DFT results

| formula | system | method | remark | result |
|---|---|---|---|---|
| Si(100)-(2×1), with one H on each dimer atom | etch step (*Ge)(*Si)(*SiH)SiF + HF(g) + H2O(g) → (*Ge)(*Si)SiF2 + *SiH2 + H2O(g) (HF breaking the Si-Si dimer bond, with H2O as the proton's relay; Ge in place of one of the site's Si neighbours), 1.18 nm² cell | rev-vdW-DF2//r2SCAN+rVV10 | not checked against measurements | co-adsorption energy of both molecules before reaction (negative if bound) -0.74 eV; ΔE_rxn (separated reactants → separated products) -1.43 eV; ΔE_rxn (separated reactants → adsorbed products, before desorption) -1.62 eV; desorption energy of the gaseous reaction product 0.19 eV |
| SiH2I on Si-terminated tetragonal MoSi2(112) with 16.9 preadsorbed Si atoms/nm² | 1.24 nm² surface supercell | rev-vdW-DF2 | the surface itself rearranges; the layer rearranges into a lower form than its reference; the layer has a lower arrangement that the search missed | shortest silicon-silicon bond from adsorbate to surface 2.34 angstrom; d(Si–H) in the adsorbate 1.49 angstrom; d(Si–I) in the adsorbate 2.50 angstrom |